{"formula": "sodium cobalt manganese oxide (Na5Co3Mn2O10)", "sg": "C2/m", "xc": "r2SCAN+U", "remark": "the magnetic order is undecided", "max. atomic moment [μ_B]": 2.97, "saturation magnetic polarisation J_s [T]": 0.00, "lowest energy among non-FM spin configurations, referenced to FM [meV per magnetic atom]": -19}
{"formula": "lanthanum manganese carbide (LaMnC2)", "sg": "Pmc2_1", "xc": "r2SCAN meta-GGA", "max. atomic moment [μ_B]": 2.67, "saturation magnetic polarisation J_s [T]": 0.47, "abs((N_↑ − N_↓)/(N_↑ + N_↓)) at E_F [%]": 18, "lowest energy among non-FM spin configurations, referenced to FM [meV per magnetic atom]": 54}